First-principles data

r²SCAN ΔSCF on r²SCAN+rVV10 geometries gives a surface N atom (bonded to 2 H and Si, and to Hf of the adsorbate; donating an H bond to N; level with the adsorbate-free surface's top heavy atom; one of 2 alike) beside the adsorbed product of the step Hf-N-H* + WF6 → Hf-N-WF5* + HF (earlier: HfCl4 binds at N-H and loses Cl as HCl, then NH3 replaces the grafted group's Cl with NH2, releasing HCl (three times)) on β-Si3N4(0001) with 6.0 NH2 and 6.0 NH per nm² (coverage 0.67 per nm²) (remark: its lab check passed, but had no case like this; the product may have lower forms) a core-level N 1s binding energy (from the vacuum level of the adsorbate-free surface, calibrated to one measured line) of 402.61 eV, a core-level N 1s binding-energy shift (relative to the substrate's own line) of 2.19 eV, an initial-state part of the N 1s shift (relative to the substrate's own line) of 1.50 eV and a final-state (screening) part of the N 1s shift (relative to the substrate's own line) of 0.69 eV.

r²SCAN ΔSCF on r²SCAN+rVV10 geometries predicts that an O atom (bonded to O, and to Ru of the surface) of intact adsorbed O2 on 1 ML H(fcc)/Ru(0001) (coverage 0.99 per nm²) (remark: at best metastable, as a reacted form is lower; a bond of the surface opens) has a core-level O 1s binding energy (from the Fermi level, calibrated to one measured line) of 530.35 eV.

DFT-r2SCAN predicts that migration of the Zn interstitial in monoclinic ZrO₂ (path: the lowest for long-range travel within one plane, charge +2) (remark: a rival form or path lies close; not checked against measurements) has a migration barrier at a hydrostatic volume change of -1.5% of 2.193 eV, a migration barrier at a hydrostatic volume change of +1.5% of 1.989 eV, a migration barrier at -2% biaxial strain in the (001) plane of 2.291 eV, a migration barrier at +2% biaxial strain in the (001) plane of 1.866 eV, a migration barrier at -1% strain under uniaxial stress along [100] of 2.087 eV and a migration barrier at +1% strain under uniaxial stress along [100] of 2.112 eV.

optB88-vdW//rev-vdW-DF2 predicts that CHC(C)OH(ads) on Rh(211) (remark: the same calculation in rev-vdW-DF2 missed its lab check) has a formation energy (against CH4(g), H2O(g) and H2(g)) of 2.81 eV.

ωB97M-V//ωB97X-D3(BJ) predicts that gaseous IrH(PF3)3 (name: hydridotris(trifluorophosphine)iridium) (remark: not checked against measurements) has a vertical ionization energy of 8.87 eV, an adiabatic ionization energy of 8.25 eV, a vertical electron affinity of 1.22 eV, an adiabatic electron affinity of 2.15 eV and an anion vertical detachment energy of 3.22 eV.

DFT-PBEsol gives the band of the rock of AsH2 bonded to Si (one mode per cell) at the reacting site after the step AsH3(g) → AsH2* + H* (at the two atoms of one dimer (bare Si and bare Ge)) on clean 2×1-reconstructed Si(001) surface (2.4 nm² cell) (remark: not checked against measurements; the product may have lower forms) an infrared intensity (per cell, field normal to the surface) of 3.0 km/mol.

optB88-vdW//rev-vdW-DF2 predicts that a VSi₂(112̄2) slab [P6₂22] (outer planes as cut: VSi2/Si/VSi/VSi2 at depths of 0.0/1.2/1.3/1.6 Å) (remark: not checked against measurements) has a work function of 4.6 eV. Measurements on VSi2 (P6222) find a work function of 3.2 eV (298 K).

ωB97X-D3(BJ) predicts that gaseous Cr(acac)3⁺ (triplet, cation of: tris(acetylacetonato)chromium) (remark: a ground state's spin is unsure) has a zero-point energy of 9.300 eV.

RPBE//rev-vdW-DF2 predicts that the reaction C2H2* → 2 CH* on Si-terminated C54-TiSi2(111) (remark: not checked against measurements) has a reaction energy (each species adsorbed separately) of 0.39 eV.

transition-state theory on optB88-vdW//r²SCAN+rVV10 predicts that the reaction [I]* + Hf(NMe2)4 → NMe2* + [I]Hf(NMe2)3 (Hf(NMe2)4 = tetrakis(dimethylamido)hafnium) at a full inhibitor layer of iodoethane (bound by EtI → C2H5* + I*; 1.7 per nm²) on amorphous HfO₂ surface bearing 6.7 OH groups per nm² (1.19 nm² cell, gas at 10 Pa) (remark: not checked against measurements; crowded by its periodic images; from a constrained structure, not a true saddle; one patch of a glass that a learned potential made; other bonds change too; the adsorbed product is only the whole precursor, with a bridging ligand; the constraint may raise the top; with estimated vibrations) has a log10 of the net rate per site in s⁻¹, ignoring competing reactions (150 °C) of -3.5, a log10 of the net rate per site in s⁻¹, ignoring competing reactions (250 °C) of -4.3 and a log10 of the net rate per site in s⁻¹, ignoring competing reactions (350 °C) of -4.9.

DFT-PBEsol predicts that P at the coincidence interface of Ru(0001) with O-terminated α-quartz SiO2(0001) (one solute atom per 0.82 nm², matched at 13:4 surface cells, rotated by 13.9°, SiO2 strained by -0.9% and -0.9%) (remark: the same calculation in r2SCAN missed its lab check; an idealized interface, with no sites tried inside the SiO2; the fracture surfaces are metastable; the bare oxygen-rich face may have a lower form) has a Rice-Wang change in the work of separation per solute atom (negative if embrittling) (solute on the Ru fracture surface) of -0.52 eV.

ωB97M-V//ωB97X-D3(BJ) predicts that gaseous C7H9 (SMILES C[CH]C1=CC=CC1) (remark: not checked against measurements) has an adiabatic ionization energy of 6.53 eV.

HSE06 on r²SCAN geometries gives an O atom (neighbours Ga at 1.92 Å (which has 4 O), In at 2.16 Å (5 O), In at 2.17 Å (6 O), In at 2.31 Å (5 O); 1.73 Å from the defect) at an O vacancy holding one H (charge -1; as H on metal; the missing O was bonded to 2 In and 2 Ga; nearest metals In at 2.0 Å, In at 2.3 Å, Ga at 2.3 Å, Ga at 2.3 Å and In at 2.9 Å) in amorphous In-Ga-Zn-O (In:Ga:Zn = 3:2:1) (remark: such values missed their lab check; a learned potential made the glass; it may ionize in a larger cell; metals trap two of the electrons, and in HSE06 such forms are almost never as stable as charge +1) a quadrupole coupling C_Q of ¹⁷O of 2.88 MHz and a field-gradient asymmetry η of 0.54.

ωB97M-V//PBE0-D3(BJ) predicts that the gas-phase reaction RhCp(C2H4)2 + NH3 → Rh(NH2)(C2H4)2 + CpH (remark: not checked against measurements) has a reaction enthalpy at 298 K of 208.4 kJ/mol, a Gibbs energy of reaction at 298 K and 1 bar of 200 kJ/mol, a Gibbs energy of reaction at 500 K and 1 bar of 193 kJ/mol and a Gibbs energy of reaction at 700 K and 1 bar of 186 kJ/mol.

binary-encounter-Bethe (BEB) theory on Hartree-Fock orbitals with an ωB97M-V threshold predicts that gaseous Ge(OH)(OtBu) (name: (tert-butoxo)(hydroxo)germanium) (remark: not checked against measurements) has an electron-impact ionization rate coefficient (Maxwellian electrons, kT = 2 eV) of 2.8e-16 m³/s, an electron-impact ionization rate coefficient (Maxwellian electrons, kT = 3 eV) of 2.4e-15 m³/s, an electron-impact ionization rate coefficient (Maxwellian electrons, kT = 5 eV) of 1.8e-14 m³/s and an electron-impact ionization rate coefficient (Maxwellian electrons, kT = 10 eV) of 1e-13 m³/s.

harmonic transition-state theory on rev-vdW-DF2 gives the reaction Ti(N(CH3)2)2(NH2)(Cp)* → Ti(N(CH3)2)2(Cp)* + NH2* on N/Ti-terminated TiN(100) (remark: this method missed its lab check on barriers) a log10 of the forward rate constant in s⁻¹ (200 °C) of 2.1, a log10 of the forward rate constant in s⁻¹ (300 °C) of 3.9, a log10 of the forward rate constant in s⁻¹ (400 °C) of 5.2 and a log10 of the backward rate constant in s⁻¹ (300 °C, per site at unit coverages) of 3.3.

HSE06 ΔSCF on r²SCAN geometries predicts that an In atom (with a share of the trapped electrons; neighbours O at 2.02, 2.21 and 2.32 Å; nearest metal Zn at 2.43 Å; 2.98 Å from the defect) at an O vacancy holding one H (charge -1; as H on metal; the missing O was bonded to 3 In and 1 Ga; nearest metals Ga at 1.9 Å, In at 2.6 Å, In at 2.7 Å, In at 3.1 Å and Ga at 3.2 Å) in a-InGaZnO₄ at a low density of 5.53 g/cm³ (remark: not checked against measurements; a learned potential made the glass; metals trap two of the electrons, and in HSE06 such forms are almost never as stable as charge +1; includes a lasting rearrangement of the glass; without the cell's charged background, about 0.2 eV higher per unit of positive charge) has a core-level In 3d binding-energy shift (relative to its element's mean in the defect-free film) of -0.36 eV.

PBEsol + Boltzmann transport with a constant mean free path gives La₃Ni₄Si₄ [Immm] (r2SCAN structure, axes a < b < c) (remark: not checked against measurements) a transverse orbital magnetoresistance Δρ/ρ (averaged over three axes, with field times mean free path at 100 T nm) of 2.8 %, a transverse orbital magnetoresistance Δρ/ρ (averaged over three axes, with field times mean free path at 1000 T nm) of 64 %, a longitudinal orbital magnetoresistance Δρ/ρ (averaged over three axes, with field times mean free path at 100 T nm) of 1.0 % and a longitudinal orbital magnetoresistance Δρ/ρ (averaged over three axes, with field times mean free path at 1000 T nm) of 16 %.

scalar-relativistic Hartree-Fock gives an isolated neutral Na–Lu atom pair (lowest electronic state found, relative to the separate atoms) (remark: not checked against measurements) an interaction energy (1.2 Å apart) of 43.81 eV, an interaction energy (1.3 Å apart) of 30.41 eV, an interaction energy (1.4 Å apart) of 21.43 eV, an interaction energy (1.5 Å apart) of 15.35 eV, an interaction energy (1.6 Å apart) of 11.00 eV and an interaction energy (1.8 Å apart) of 5.954 eV.

HSE06 (partly with r²SCAN force constants) + T-matrix and Boltzmann transport gives a N-for-P substitution in GaP (neutral, 1e20 defects/cm³) (remark: the same calculation in r2SCAN missed its lab check) a reduction of the lattice thermal conductivity at 300 K of 26 % and an added thermal resistivity at 300 K of 3.0 m K/kW.

PBE0-D3(BJ)//ωB97X-D3(BJ) gives the gas-phase dissociative ionization e⁻ + InMe3(py) → InMe3 + pyridine⁺ + 2 e⁻ (py: pyridine) (remark: not checked against measurements) a thermochemical threshold energy at 0 K of 9.65 eV.

r²SCAN + Boltzmann transport with electron-phonon scattering gives Zr₂Cd [I4/mmm] (remark: this method missed its lab check) a phonon-limited resistivity at 295 K (along a) of 39.4 μΩ cm, a phonon-limited resistivity at 295 K (along c) of 45.8 μΩ cm, a phonon-limited resistivity at 295 K (from the conductivity's mean over directions) of 41.3 μΩ cm and an electron mean free path at 295 K, as ρλ over the phonon-limited resistivity of 3.22 nm.

r²SCAN-D4//PBE0-D3(BJ) predicts that the gas-phase reaction NiCl2 + H2 → NiHCl + HCl (remark: not checked against measurements; the program warned about an electronic state) has a reaction enthalpy at 298 K of 150.3 kJ/mol.

transition-state theory with Eckart tunneling on ωB97M-V//ωB97X-D3(BJ) predicts that the gas-phase reaction CH3CH2SH + Si(O)(OSiH3)3 → CH2CH2SH + Si(OH)(OSiH3)3 (second reactant: a molecular model of a non-bridging oxygen, which is an Si-O radical; surface modeled: silica) (remark: not checked against measurements; overstated, as the saddle lies below the reactants) has a log10 of the reaction probability per collision (100 °C, high-pressure limit) of -5.7, a log10 of the reaction probability per collision (200 °C, high-pressure limit) of -6.1, a log10 of the reaction probability per collision (300 °C, high-pressure limit) of -6.3 and a log10 of the reaction probability per collision (400 °C, high-pressure limit) of -6.4.

DFT-PBEsol gives the band of the antisymmetric Si-O stretch of O bonded to two Si (one mode per cell) at the reacting site after the step O-SiH3* + H2O → O-SiH2(OH)* + H2 (earlier: SiH3(NiPr2) binds at O-H and loses NiPr2 as HNiPr2) on Q³ α-cristobalite SiO₂(101) surface (4.9 SiOH nm⁻²) (1.6 nm² cell) (remark: not checked against measurements; the product may have lower forms; rough, from few k-points) an infrared intensity (per cell, summed over both in-plane directions) of 46 km/mol.

DFT-PBEsol predicts that the perovskite phase of BaZrO₃ ((110) film at +2% biaxial strain, space group Ibam, pseudocubic axes a ≤ b, single domain at 0 K and fixed strain) (remark: not checked against measurements) has a mean static permittivity of 75.6, a static permittivity normal to the film of 52.1, a static permittivity along a of 65.4, a static permittivity along b of 65.6 and a static permittivity along c of 95.9.

B2GP-PLYP-D3(BJ)//ωB97X-D3(BJ) gives the gas-phase dissociation BCl2(OSiH3) → BCl2 + SiH3O (remark: not checked against measurements) a bond dissociation energy at 0 K of 6.42 eV.

ωB97M-V//r²SCAN+rVV10 gives the reaction Sn* + F* + CH3OH(g) → Sn(OCH3)* + HF(g) at a top Sn atom (originally bonded to 6 F) on (001) SnF₄ surface (1.65 nm² cell) (remark: not checked against measurements) a reaction energy of the ligand's uptake of 0.03 eV.

BEEF-vdW on rescaled rev-vdW-DF2 geometries predicts that I in place of one Nb atom 1.2 Å below the Si-terminated NbSi2(10-12) surface (I relaxes off the site) (remark: the same calculation in rev-vdW-DF2 missed its lab check on pure metals; a host atom moved far off its site; reference state: a host atom moved far off its site) has a segregation energy (from the like site 4.1 Å deep, negative if this site is favored) of -5.14 eV.

DFT-r2SCAN predicts that polar orthorhombic (Pca21) ZrO2 with Y on 6.25% of the cation sites and Ta on 6.25% of the cation sites (clamped to the polar phase's (001) plane at +2% biaxial strain, in its own lowest orientation, one quasi-random Zr28Y2Ta2O64 cell) (remark: not checked against measurements) has a calculated band gap (counting any defect levels) of 4.2 eV.

a collision-limit estimate on r²SCAN-D4//PBE0-D3(BJ) gives the gas-phase reaction BiH2(NH2) → BiH2 + NH2 (remark: not checked against measurements) a log10 of an upper bound on the high-pressure rate constant in s⁻¹ (200 °C) of -4.8, a log10 of an upper bound on the high-pressure rate constant in s⁻¹ (300 °C) of -0.9 and a log10 of an upper bound on the high-pressure rate constant in s⁻¹ (400 °C) of 1.7.

r²SCAN+rVV10 predicts that tetrakis(tert-butoxo)hafnium adsorbed on a full inhibitor layer of pyridine (bound by pyridine → C5H4N* + ½ H2; 4.7 per nm²) on bare Cu(111) surface (1.48 nm² cell) has a shortest distance from the molecule's Hf to an inhibitor's H of 3.25 Å, a height of the precursor's Hf above the undisturbed layer's top heavy atom of 4.0 Å and a net Bader charge of the adsorbed molecule of 0.01 e.